Calculated properties

[r2SCAN + SOC] HfNiP in Pnma, at the r2SCAN equilibrium geometry, lattice constants ordered b < a < c: ballistic conductance per area (across the (001) plane) = 0.331 ×10¹⁵ S/m², ballistic conductance per area (across the (100) plane) = 0.423 ×10¹⁵ S/m², ballistic conductance per area (across the (010) plane) = 0.292 ×10¹⁵ S/m², ballistic conductance per area (across the (110) plane) = 0.332 ×10¹⁵ S/m², ballistic conductance per area (across the (101) plane) = 0.400 ×10¹⁵ S/m², ballistic conductance per area (across the (011) plane) = 0.305 ×10¹⁵ S/m²
[LAK] TaZn2 in P63/mmc, r2SCAN structure: ballistic conductance per area (across the (0001) plane) = 0.331 ×10¹⁵ S/m², ballistic conductance per area (across the (10-10) plane) = 0.260 ×10¹⁵ S/m², ballistic conductance per area (across the (11-20) plane) = 0.254 ×10¹⁵ S/m², ballistic conductance per area (across the (10-11) plane) = 0.279 ×10¹⁵ S/m²
[LAK] W5Si3-type pentavanadium trisilicide, r2SCAN-relaxed structure: ballistic conductance per area (across the (001) plane) = 0.275 ×10¹⁵ S/m², ballistic conductance per area (across the (100) plane) = 0.255 ×10¹⁵ S/m², ballistic conductance per area (across the (110) plane) = 0.267 ×10¹⁵ S/m², ballistic conductance per area (across the (101) plane) = 0.281 ×10¹⁵ S/m², ballistic conductance per area (across the (111) plane) = 0.283 ×10¹⁵ S/m²
[hybrid DFT (HSE06)] CaPdIn₂ in Cmcm, r²SCAN meta-GGA geometry, axes labelled b, c, a from longest to shortest: ballistic conductance per area (across the (001) plane) = 0.535 ×10¹⁵ S/m², ballistic conductance per area (across the (100) plane) = 0.475 ×10¹⁵ S/m², ballistic conductance per area (across the (010) plane) = 0.386 ×10¹⁵ S/m², ballistic conductance per area (across the (110) plane) = 0.467 ×10¹⁵ S/m², ballistic conductance per area (across the (101) plane) = 0.489 ×10¹⁵ S/m², ballistic conductance per area (across the (011) plane) = 0.499 ×10¹⁵ S/m²
[TASK] TaPd₂ in Immm (remark: not checked against measurements): ballistic conductance per area (across the (001) plane) = 0.501 ×10¹⁵ S/m², ballistic conductance per area (across the (100) plane) = 0.897 ×10¹⁵ S/m², ballistic conductance per area (across the (010) plane) = 0.882 ×10¹⁵ S/m², ballistic conductance per area (across the (110) plane) = 0.883 ×10¹⁵ S/m², ballistic conductance per area (across the (101) plane) = 0.885 ×10¹⁵ S/m², ballistic conductance per area (across the (011) plane) = 0.832 ×10¹⁵ S/m²
[r2SCAN + SOC] barium monogermanide in Cmcm, r2SCAN cell and atomic positions, with b > a > c: ballistic conductance per area (across the (111) plane) = 0.123 ×10¹⁵ S/m²
[hybrid DFT (HSE06)] Hf2SnC MAX phase in P63/mmc, r2SCAN structure: ballistic conductance per area (across the (0001) plane) = 0.361 ×10¹⁵ S/m², ballistic conductance per area (across the (10-10) plane) = 0.581 ×10¹⁵ S/m², ballistic conductance per area (across the (11-20) plane) = 0.587 ×10¹⁵ S/m², ballistic conductance per area (across the (10-11) plane) = 0.581 ×10¹⁵ S/m²
[hybrid DFT (HSE06)] La₂CCl in R3̄m, r2SCAN-relaxed structure: ballistic conductance per area (across the (0001) plane) = 0.170 ×10¹⁵ S/m², ballistic conductance per area (across the (10-10) plane) = 0.418 ×10¹⁵ S/m², ballistic conductance per area (across the (11-20) plane) = 0.424 ×10¹⁵ S/m², ballistic conductance per area (across the (10-11) plane) = 0.414 ×10¹⁵ S/m²
[hybrid DFT (HSE06)] barium monosilicide in Cmcm, r2SCAN cell and atomic positions, with b > a > c: ballistic conductance per area (across the (111) plane) = 0.104 ×10¹⁵ S/m²
[DFT (r2SCAN)] orthorhombic dimolybdenum carbide, r²SCAN meta-GGA geometry, axes labelled b, c, a from longest to shortest: ballistic conductance per area (across the (111) plane) = 0.726 ×10¹⁵ S/m²
[DFT (r2SCAN)] LaGa₂ in P6/mmm, r2SCAN-relaxed structure (remark: the lattice has imaginary phonons at 295 K in one or more functionals): ballistic conductance per area (across the (0001) plane) = 0.325 ×10¹⁵ S/m², ballistic conductance per area (across the (10-10) plane) = 0.426 ×10¹⁵ S/m², ballistic conductance per area (across the (11-20) plane) = 0.425 ×10¹⁵ S/m², ballistic conductance per area (across the (10-11) plane) = 0.401 ×10¹⁵ S/m²
[LAK] Rh₅Si₃ in Pbam, r2SCAN cell and atomic positions, with b > a > c: ballistic conductance per area (across the (111) plane) = 0.426 ×10¹⁵ S/m²